crystal  space group  functional  remark  mixing enthalpy with respect to Pn3̄m Mg₃P₂ and Pn3̄m Mg₃As₂ [meV atom⁻¹]
Mg6AsP3  R-3m  DFT (PBE)  doubtful: it includes the strain energy of another functional's geometry  1.019
Mg3AsP  Cmme  rSCAN  doubtful: the cell and its end members may not have kept one structure  1.416